Formula; Symmetry; Case; Method; Remark; Result
Ni(111) with an adatom; -; reaction Ni* + CH3COOH(g) → Ni(CH3COO)(g) + 0.5 H2(g) at the added Ni atom (originally bonded to 3 Ni), 1.30 nm² cell; RPBE//r2SCAN+rVV10; not checked against measurements; overall reaction energy per atom removed 1.86 eV
a-In-Zn-O (cation ratio In:Zn = 1:2); -; "Zn atom (bonded to 3 O; 3.99 Å from the defect) at an O vacancy with one H 2.6 Å away (charge -1; as H on metal; the missing O was bonded to 2 In and 1 Zn; the metals nearest to the vacant site are Zn at 1.7 Å, In at 1.7 Å, In at 1.9 Å, In at 3.2 Å and Zn at 3.7 Å)"; HSE06 on r2SCAN geometries; "such values missed their lab check; a learned potential made the glass; metals trap two of the electrons, and in HSE06 such forms are almost never as stable as charge +1"; quadrupole coupling C_Q of ⁶⁷Zn 49.5 MHz
protolytic elimination of HBr from TiBr2I2 + HI to form TiBrI3 in the gas phase; -; -; r2SCAN-D4//ωB97X-D3(BJ); the same calculation in ωB97M-V missed its lab check on activation energies; activation enthalpy at 298 K (from separated reactants, singlet path) 50.4 kJ/mol
amorphous In-Ga-Zn oxide (In:Ga:Zn = 1:3:6); -; "Zn atom (bonded to 4 O; 2.41 Å from the defect) at interstitial H (charge +1; as a hydroxyl; nearest metals Zn at 2.2 Å, Zn at 2.4 Å, Ga at 2.4 Å, In at 2.7 Å and Zn at 2.8 Å)"; HSE06 on r2SCAN geometries; "such values missed their lab check; a learned potential made the glass"; quadrupole coupling C_Q of ⁶⁷Zn -16.4 MHz
a-In-Zn-O (cation ratio In:Zn = 1:5); -; "O atom (bonded to 4 Zn; 1.71 Å from the defect) at interstitial H (charge -1; as a hydroxyl; nearest metals Zn at 2.4 Å, Zn at 2.4 Å, Zn at 2.4 Å, Zn at 2.6 Å and Zn at 2.7 Å)"; LAK on r2SCAN geometries; "such values missed their lab check; a learned potential made the glass; metals trap two of the electrons, and in HSE06 such forms are almost never as stable as charge +1; includes a lasting rearrangement of the glass"; quadrupole coupling C_Q of ¹⁷O 3.74 MHz
BAs; #216; interstitial Be at the core of the 30° Shockley partial dislocation with As core atoms, Burgers vector 1/6⟨112⟩, line along ⟨110⟩, glide plane (111), core structure: glide set, with its core atoms paired along the line, one defect per 13.5 Å of line; dielectric-dependent r2SCAN hybrid on r2SCAN geometries; the same calculation in r2SCAN missed its lab check in Si; binding energy to the dislocation (positive if they attract, Fermi level at mid-gap, charge 0 at the core and +2 in the bulk) 2.33 eV
phosphosilicate glass with one P to eight Si (modelled as Si32P4O74); -; reaction Si-O + H2S → Si-SH + H-O of one molecule with one Si-O bond, at one 1.62 Å bond picked as typical, with the attacked Si bonded to 4 O, and the leaving O to 2 Si at an angle of 148° to the bond; transition-state theory on r2SCAN+rVV10; "not checked against measurements; the glass is a bond-switching model; no tunnelling or back reaction"; log10 of the prefactor in s⁻¹ (including the zero-point term, 900 °C) 12.9
non-crystalline In–Ga–Zn oxide with [In]:[Ga]:[Zn] = 3:1:2; -; "H atom (neighbours Zn at 1.66 Å (which has 3 O), In at 1.88 Å (5 O); nearest O at 2.83 and 2.86 Å) at an O vacancy holding two H (charge 0; as two H on metals; the missing O was bonded to 1 In and 2 Zn; nearest metals Zn at 2.0 Å, In at 2.0 Å, Zn at 2.3 Å, In at 3.2 Å and Ga at 3.5 Å)"; HSE06 on r2SCAN geometries; "such values missed their lab check, which had only other elements; a learned potential made the glass"; "quadrupole coupling C_Q of ²H 0.064 MHz; field-gradient asymmetry η 0.38"
Pb2ZrTiO6; #160; Be(Zr); HSE06 hybrid DFT; a further charge may be stable; "highest stable charge 0.00 e; lowest stable charge -2 e"
ordered In0.25Al0.75As; #215; B(As), chemically ordered alloy; r2SCAN with HSE06 band edges; not converged with the cell's size; "zero phonon line (electron capture at charge -1) 1.35 eV; relaxation energy (electron capture at charge -1) 0.23 eV; mean phonon energy (electron capture at charge -1) 38 meV; lower bound on the Huang Rhys factor (electron capture at charge -1) 5.9; classical barrier to nonradiative capture (electron capture at charge -1) 1.41 eV; emission width at 300 K (electron capture at charge -1) 0.28 eV"
Mn_6 cluster supported on a MoTe2 monolayer; -; minimum-energy piled-up or vertical arrangement; r2SCAN+rVV10; its magnetic state differs between methods; "shortest Mn-Mn distance within the cluster 2.53 Å; shortest distance to a surface Te atom 2.62 Å; net Bader charge on the cluster 1.64 e; net Hirshfeld spin moment on the cluster 1.8 μB; adhesion energy against the free cluster frozen in this shape (positive if bound) 3.11 eV"
ZnO; -; (In(Zn) + V(O)) complex, most stable geometry for each charge state; HSE06 hybrid DFT; "the pair may not be bound; not checked against measurements"; "relaxation volume (charge +3, Fermi level at the valence band top) 26.1 Å³; relaxation volume (charge +3, Fermi level at the conduction band bottom) 33.9 Å³; slope of the formation energy with tensile biaxial strain in the (001) plane (charge +3, Fermi level at the valence band top) -353 meV/%; slope of the formation energy with tensile strain under uniaxial stress along [100] (charge +3, Fermi level at the valence band top) -99 meV/%"
oxygen vacancy in amorphous mixed In–Ga oxide, metal ratio In:Ga = 1:2; -; average over 6 sites with 2 In + 1 Ga around the O site, E_F at the CBM, relative to ½O2; HSE06 hybrid DFT; "a learned potential made the glass; not checked against measurements"; formation energy (charge +2) 3.85 eV
a-In-Ga-O (cation ratio In:Ga = 1:5); -; "O atom (neighbours Ga at 1.89 Å (which has 5 O), Ga at 1.91 Å (4 O), In at 2.20 Å (5 O); 2.2 Å from the defect) at an O vacancy holding one H (charge +1; as H on metal; the missing O was bonded to 3 Ga; nearest metals Ga at 1.9 Å, Ga at 2.1 Å, Ga at 2.4 Å, Ga at 3.4 Å and Ga at 3.6 Å)"; r2SCAN ΔSCF; "not checked against measurements; a learned potential made the glass; includes a lasting rearrangement of the glass; without the cell's charged background, about 0.2 eV higher per unit of positive charge"; core-level O 1s binding-energy shift (relative to its element's mean in the defect-free film) 0.19 eV
reactant complex of the gas-phase oxidative addition Ru(tmm)(CO)2 + H2S → RuH(tmm)(SH)(CO)2; -; "singlet; tmm: trimethylenemethane"; ωB97X-D3(BJ); -; "S-H distance (bond that the reaction breaks) 1.34 Å; S-H Mayer bond order (bond that the reaction breaks) 0.95; Ru-S distance (bond that the reaction forms) 2.38 Å; Ru-S Mayer bond order (bond that the reaction forms) 0.59; Ru-H distance (bond that the reaction forms) 3.09 Å; Ru-H Mayer bond order (bond that the reaction forms) 0.00"
an O vacancy near the interface of amorphous SiO2 on monolayer MoS2; -; 4.5 Å into the amorphous SiO2 from interface 1, total charge 0, reaction: Si-Si + a free H atom → Si• + H-Si, or a bridge of H; RPBE; "one path at one site in one model; may include a change elsewhere in the stack; a doubtful saddle; no saddle lies above both ends; not checked against measurements"; energy of the transition state relative to the neutral site alone and a free H atom 0.27 eV
monolayer of Ga2SeTe2 adopting the α-In2Se3 structure, layer sequence Te–Ga–Te–Ga–Se from top to bottom; -; centred-middle-anion AbCaB stacking, both metals sixfold, clamped to the polar lattice, referenced to the polar form with its fourfold metal below; r2SCAN meta-GGA; "not checked against measurements; rough, as the gap is nearly or fully closed; the gap closes away from the polar form, so it's sensitive to the k-mesh; the polar form is unstable"; energy relative to the polar form 368.42 meV per 5-atom cell
CoSi2; #225; random substitution of silicon by antimony, concentration 18% on the silicon sublattice, 12.1 per 100 sites overall; DFT (PBEsol); -; "typical distance from Sb to the nearest Sb 2.95 Å; typical distance from Sb to the nearest Co 2.42 Å; typical distance from Sb to the nearest Si 2.76 Å; typical distance from Co to the nearest Co 3.72 Å; typical distance from Co to the nearest Si 2.27 Å; typical distance from Si to the nearest Si 2.61 Å"
Sb_4 adsorbed on 4H-SiC(0001) precovered with 1 ML of H (one atop each topmost Si); -; lowest total energy among the structures sampled, no cluster-surface reaction; DFT (PBEsol); the same calculation in r2SCAN+rVV10 missed its lab check; "binding energy per atom against free atoms (positive if bound) 2.66 eV; energy to split into adsorbed clusters of 2 and 2 atoms 3.49 eV"
α-cristobalite SiO2(101) slab with a surface F density of 4.9 atoms/nm²; -; "C atom (bonded to 3 H and Si; one of 2 alike) of intact adsorbed SiMe2(NMe2)2, surface coverage 0.61 nm⁻²"; PBEsol ΔSCF on r2SCAN+rVV10 geometries; not checked against measurements; core-level C 1s binding-energy shift (relative to C bonded to 3 H and Si in gaseous SiMe2(NMe2)2) 0.94 eV
AlN; -; (Ca(Al) + Ga(Al)) complex, charge +1, spin 1, about C1 symmetry, nucleus: Al with 4 N at 1.85 to 1.90 Å, 1.9 Å from the atom with the most spin; r2SCAN on HSE06 geometries; -; "quadrupole coupling eQVzz/h of ²⁷Al 5.70 MHz; net spin on the atom (in its Voronoi cell) -0.006 electrons"
protolytic elimination of CH4 from Pt(CH3)2(CO)2 + HBr to form Pt(CH3)Br(CO)2 in the gas phase; -; -; CCSD(T)//ωB97X-D3(BJ); "the same calculation in ωB97M-V missed its lab check on activation energies; its basis overbinds saddles with such heavy atoms, so the barrier is probably too low"; activation enthalpy at 298 K (from separated reactants, singlet path) 68.6 kJ/mol
diamond (C); -; Ru(C), charge +1, spin 1/2, about D2d symmetry, nucleus: C with 4 C at 1.54 to 1.56 Å, 2.96 Å from the atom with the most spin, mean of 8 alike; r2SCAN on HSE06 geometries; "not a gapped ground state in this method; in a test radical the isotropic part was over 25% off the all-electron value"; "isotropic ¹³C hyperfine coupling a -1.03 MHz; axial ¹³C hyperfine coupling b (A∥ = a + 2b) 0.32 MHz"
Si(OEt)4 adsorbed on Si0.5Ge0.5(100), with OH on each dimer's Si and H on its Ge, on alternate sides of the row; -; molecularly adsorbed at 0.82 per nm²; r2SCAN+rVV10; one random arrangement of the alloy; "net Bader charge on the adsorbate 0.02 e; vacuum level shift on adsorption -0.44 eV"